First-principles data

wurtzite gallium(III) nitride [P6₃mc, #186], complex of a Sc substitutional on Ga and a N interstitial, charge +2, spin 1/2, about Cs symmetry, nucleus: Ga with 4 N at 1.94 to 1.96 Å, 3.57 Å from the atom with the most spin by HSE06 (remark: the isotropic part lacks core polarization) => gallium-69 hyperfine parameter along the principal axis of weakest coupling -5.63 MHz, intermediate-magnitude principal value of the ⁶⁹Ga hyperfine tensor -6.00 MHz, gallium-69 hyperfine parameter along the principal axis of strongest coupling -6.70 MHz